LDA on r²SCAN geometries run on RuAl (space group Pm-3m), slip along [001] on the (100) plane (remark: not checked against measurements) finished: unstable stacking energy, atoms relaxed only perpendicular to the fault plane = 2047 mJ/m²
B2GP-PLYP-D3(BJ)//ωB97X-D3(BJ) run on dissociative ionization of gaseous ScCl3(C2H4) to ScCl3⁺ + C2H4 + 2e⁻ by electron impact (remark: not checked against measurements) finished: thermodynamic energy threshold E_thr at 0 K = 11.83 eV
ωB97M-V//ωB97X-D3(BJ) run on gas-phase dissociation GeH(NMe2)⁻ → Ge(NMe2) + H⁻ (remark: not checked against measurements) finished: energy of dissociation at 0 K = 2.40 eV
optB88-vdW//rev-vdW-DF2 run on Ti(CH3CH(CH3)O)4 adsorbed on Al-terminated γ-TiAl(110) (remark: the same calculation in rev-vdW-DF2 missed its lab check on binding energies) finished: ΔG_ads (harmonic approximation, 200 °C, 10 Pa) = -1.65 eV, ΔG_ads (harmonic approximation, 300 °C, 10 Pa) = -1.26 eV, ΔG_ads (harmonic approximation, 400 °C, 10 Pa) = -0.87 eV
RPBE//rev-vdW-DF2 run on reaction Ru(PhEt)(chd)* + O* → Ru(chd)* + cyclo[C(CH2CH3)(O)CHCHCHCHCH]* on Ru(0001), PhEt: ethylbenzene, chd: 1,3-cyclohexadiene (remark: the path may rise further; only an estimate, as no saddle converged) finished: transition-state energy relative to the separately adsorbed reactants = 2.15 eV
DFT-r2SCAN run on W (space group Im-3m), chromium on the tungsten sublattice at the γus configuration for (110) slip by 1/2[1-11] finished: Q_Bader(Cr), site nearest the fault plane = 0.42 e, dNN(Cr), site closest to fault plane = 2.657 Å, Bader charge of Cr far from the fault = 0.39 e, dNN(Cr) far from the fault = 2.711 Å, relaxation volume far from the fault = -3.7 Å^3
transition-state theory on r²SCAN+rVV10 (no better than guessing on published processes) run on bare W(110) versus amorphous Si3N4 with 4.3 NH2 and 4.3 NH per nm², initial uptake of MoCl5 after the inhibitor benzotriazole (100 Pa; a full layer wherever it stays), precursor at 10 Pa (remark: this method missed its lab check on sticking probabilities; first steps on ideal surfaces, not a film's selectivity; one patch of a glass that a learned potential made; the limits are for a further step that takes 1 s or no time; the slab has a lower form; this approach missed its lab check on selectivity; uptake on Si3N4 is rough; uptake on W(110) may be too high) finished: lower bound on log10 of the ratio of uptake rates, W(110) to Si3N4, at 250 °C = 11.9, lower bound on log10 of the ratio of uptake rates, W(110) to Si3N4, at 400 °C = 10.5, lower bound on log10 of the ratio of uptake rates, W(110) to Si3N4, at 550 °C = 9.7, upper bound for the uptake rate on W(110) relative to that on Si3N4, as log10, at 250 °C = 24.8, upper bound for the uptake rate on W(110) relative to that on Si3N4, as log10, at 400 °C = 20.6, upper bound for the uptake rate on W(110) relative to that on Si3N4, as log10, at 550 °C = 17.9
ωB97M-V/SMD//B3LYP-D4 run on the second transition state in the aqueous cleavage of the Si-O bond of Si(OH)2-O in the ring Si(OH)2O(Si(OH)2O)2 (a cluster model of strained SiO2) by HF2⁻, 3 further explicit waters, etchant at 1 mol/L, associative path; at this point: Si-O breaks and H transfer finished: WBI of the Si–O bond to the leaving group = 0.35, partial charge on the central Si from IAO population analysis = 1.93 e, leaving O atom charge (IAO) = -0.92 e
DFT-r2SCAN run on amorphous oxide with a metal composition of In:Ga:Zn = 2:3:1, O atom (bonded to 3 Ga; 3.01 Å from the defect) at an O vacancy (charge +2; the missing O was bonded to 1 In and 2 Ga; nearest metals In at 2.1 Å, Ga at 2.3 Å, Ga at 2.5 Å, Ga at 2.6 Å and Ga at 3.5 Å) (remark: such values missed their lab check; a learned potential made the glass) finished: C_Q(¹⁷O) = 4.88 MHz, η (EFG) = 0.28
DFT (LDA) run on rutile TiO2 supercell (8 formula units) with 2 Ge substituting for Ti, one quasi-random cell, stress-free, space group Imm2, the ideal rutile cell's axes a ≤ b, single domain at 0 K and fixed strain (remark: the same calculation in r2SCAN+rVV10 missed its lab check; a very soft mode makes the permittivity uncertain along one axis; functionals disagree on whether it's polar; undoped rutile TiO2 comes out much too soft) finished: average total (electronic + ionic) dielectric constant = 256, total (electronic + ionic) dielectric constant along a = 350, zero-frequency dielectric constant for E ∥ b = 350, total (ionic + electronic) dielectric constant in the c direction = 68.1
DFT-PBEsol run on Si-decorated Σ11 (113)[1-10] STGB of FCC Cu, number of solute atoms per unit GB area = 1.18 nm⁻² (remark: the same calculation in r2SCAN missed its lab check) finished: impurity segregation energy at its preferred segregation site, relative to its preferred site in bulk copper (negative if bound) = -0.09 eV
PBEsol on rescaled r²SCAN geometries run on TiSi2 (space group Fddd), suspended 0.47 nm diameter [100]-oriented nanowire, with a the shortest axis and c the longest, 6 atoms per repeat, as Ti2Si4, in a competing spin state with moments of up to 0.34 μB that sum to 0.34 μB (remark: not checked against measurements; partly reconstructed from the ideal cut; another spin state competes) finished: specific ballistic conductance Gb/A along the wire axis at T = 300 K = 0.860 ×10¹⁵ S/m²
DFT-r2SCAN run on amorphous InGaZnO4 generated with a cooling rate of 270 K/ps, O atom (bonded to 1 In and 2 Zn; 3.23 Å from the defect) at interstitial H (charge +1; as a hydroxyl; nearest metals In at 2.4 Å, In at 2.6 Å, Zn at 2.8 Å, Zn at 2.8 Å and Ga at 2.8 Å) (remark: not checked against measurements; a learned potential made the glass; without the cell's charged background, about 0.2 eV higher per unit of positive charge; with the core hole its sign may differ) finished: initial-state ΔBE(O 1s) vs. the O mean in the defect-free film = 0.07 eV, initial-state chemical shift of the O 1s XPS binding energy from the same atom's defect-free value = 0.27 eV
ωB97X-D3(BJ) run on gaseous SiCl(SH), name: chloro(sulfanyl)silicon finished: Hirshfeld charge on Si = 0.20 e, Hirshfeld charge on Cl = -0.14 e, Hirshfeld charge q(SH) = -0.06 e
DFT-r2SCAN run on single aluminum adatom on the aluminum/rhodium-terminated (110) face of CsCl-structured RhAl, bulk-terminated surface (remark: not checked against measurements; uses lower magnetic states in which it wasn't relaxed) finished: E_f^eff at 300 °C (relative to stoichiometric bulk) = 0.81 eV
r²SCAN + Boltzmann transport with a constant mean free path run on Heusler LuPd2In (space group Fm-3m), geometry optimized at the r²SCAN level (remark: not checked against measurements) finished: transverse orbital magnetoresistance Δρ/ρ at Bλ = 100 T nm (averaged over three axes) = 1.1 %, transverse orbital magnetoresistance Δρ/ρ at Bλ = 1000 T nm (averaged over three axes) = 31 %, longitudinal orbital MR ratio [ρ(B) − ρ(0)]/ρ(0) at Bℓ = 100 T nm, three-axis mean = 0.39 %, longitudinal orbital MR ratio [ρ(B) − ρ(0)]/ρ(0) at Bℓ = 1000 T nm, three-axis mean = 10 %